Computed values

Q: What does harmonic transition-state theory on RPBE//rev-vdW-DF2 give for the reaction Ir(CH2CHCH2)2(CH2CHCH)* → Ir(CH2CHCH2)2* + CH2CHCH* on Al/Ir-terminated IrAl(110)?
A: The base-10 logarithm of the forward reaction rate constant in s⁻¹ at 200 °C is 8.0, the base-10 logarithm of the forward reaction rate constant in s⁻¹ at 300 °C is 8.9 and the base-10 logarithm of the forward reaction rate constant in s⁻¹ at 400 °C is 9.6.